{"formula": "Cs₂Rb₂Cl₃Br", "sg": "No. 25", "case": "neutral Li interstitial, biaxially strained by +0.8% in the (100) plane (tetragonal {110}), cell of 32 atoms, relative to the elemental phases", "xc": "MACE-MPA-0 (machine-learned potential)", "formation energy [eV]": 0.3}
{"formula": "Si₂GeSn", "sg": "No. 25", "case": "neutral Si on the Ge site, pure-element reservoirs, 32-atom supercell", "xc": "DFT (PBEsol)", "formation energy [eV]": 0.1}
{"formula": "NaLiNb₂O₆", "sg": "No. 146", "case": "neutral Na on the Li site, pure-element reservoirs, 40-atom supercell", "xc": "vdW-DF-cx", "remark": "doubtful: it includes the strain energy of another functional's geometry", "formation energy [eV]": 0.6}
{"formula": "La₇RuPdTe₂", "sg": "No. 8", "case": "neutral Ru on the La site (site 1 of 7), pure-element reservoirs, 33-atom supercell", "xc": "DFT-LDA", "formation energy [eV]": 1.7}